## Rh₃Ir₅ (Pmm2)
r²SCAN results
elastic constant (C11): 656 GPa
elastic constant (C12): 145 GPa
elastic constant (C13): 231 GPa
elastic constant (C22): 653 GPa
elastic constant (C23): 230 GPa
elastic constant (C33): 555 GPa